First-principles data

1. tin(II) tungstate (SnWO₄) (P2₁/c), electrons in the conduction band: r2SCAN with spin–orbit coupling thermoelectric power (TEP) at 900 K with doping of 1e+18 per cubic centimetre -797 μV/K, thermoelectric power (TEP) at 900 K with doping of 1e+19 per cubic centimetre -599 μV/K, thermoelectric power (TEP) at 900 K with doping of 1e+20 per cubic centimetre -401 μV/K, thermoelectric power (TEP) at 900 K with doping of 1e+21 per cubic centimetre -206 μV/K